Computed values

crystal	symmetry	functional	remark	formation energy [eV/atom]
CdCu₂PbS₄	P4mm	LDA	doubtful: it includes the strain energy of another functional's geometry	-0.1
Al₂HfN₇Ti₄	R3m	GGA-PBEsol	doubtful: it includes the strain energy of another functional's geometry	-1.7
In₂SnTi₁₂Tl	P-6m2	GGA-PBEsol	-	-0.2
GaIn₃PSb₃	Pmm2	PET-OMAD-S (machine-learned potential)	-	-0.1
Nb₃Sb₄Ta	Pmm2	PET-OMAD-S (machine-learned potential)	-	-0.2
CHf₃N₃Zr	I4mm	MACE-MPA-0 (machine-learned potential)	-	-1.7
CrHf₂N₅Nb₂	R3m	GGA-PBEsol	-	-1.4
Ruddlesden-Popper Ba₂O₄Zr	I4/mmm	MACE-MPA-0 (machine-learned potential)	-	-3.2